Sc₃CuAl₃Si₂ (P6̄2m, No. 189); MACE-MPA-0 (machine-learned potential); bulk modulus 101 GPa
CaRhP (P6₃/mmc, No. 194); PET-OMat-S (machine-learned potential); bulk modulus 95 GPa
Ba₄H₄IBr₃ (I4mm, No. 107); GGA-PBEsol; bulk modulus 32 GPa
In2Al5Sb7 (R3m); MACE-MPA-0 (machine-learned potential); bulk modulus 47 GPa